Crystal; System; Method; Remark; Result
amorphous indium-gallium oxide (1:5 In:Ga); "Ga atom (bonded to 4 O; 3.71 Å from the defect) at an O vacancy holding two H (charge +2; as one H on metal and a hydroxyl; the missing O was bonded to 1 In and 2 Ga; nearest metals Ga at 1.8 Å, Ga at 1.9 Å, In at 2.3 Å, Ga at 3.1 Å and Ga at 3.3 Å)"; r2SCAN; "such values missed their lab check; a learned potential made the glass"; "⁷¹Ga quadrupolar coupling constant C_Q 31.9 MHz; asymmetry ηQ of the quadrupole coupling tensor 0.51"
amorphous In-Ga-Zn oxide (In:Ga:Zn = 2:3:1); "Ga atom (bonded to 4 O; 2.91 Å from the defect) at an O vacancy holding one H (charge -1; as H on metal; the missing O was bonded to 1 In and 2 Ga; nearest metals Ga at 1.7 Å, In at 1.8 Å, Ga at 2.1 Å, Ga at 3.0 Å and Ga at 3.5 Å)"; LAK on r2SCAN geometries; "such values missed their lab check; a learned potential made the glass; the structure isn't a minimum in HSE06; metals trap two of the electrons, and in HSE06 such forms are almost never as stable as charge +1; includes a lasting rearrangement of the glass"; ⁷¹Ga quadrupolar coupling constant C_Q 19.5 MHz
amorphous indium-gallium oxide (2:1 In:Ga); Ga atom (bonded to 4 O at 1.83 to 1.89 Å) (the higher in coupling of 2 such), defect-free quenched configuration #3; HSE06 on r2SCAN geometries; "such values missed their lab check; a learned potential made the glass"; ⁷¹Ga quadrupolar coupling constant C_Q 16.6 MHz
amorphous Ga-Zn oxide (Ga:Zn = 2:1); "Ga atom (bonded to 4 O; 3.82 Å from the defect) at an O vacancy (charge +2; the missing O was bonded to 2 Ga and 1 Zn; nearest metals Zn at 2.2 Å, Ga at 2.7 Å, Ga at 3.3 Å, Ga at 3.5 Å and Zn at 3.5 Å)"; LAK on r2SCAN geometries; "such values missed their lab check; a learned potential made the glass"; ⁷¹Ga quadrupolar coupling constant C_Q -10.7 MHz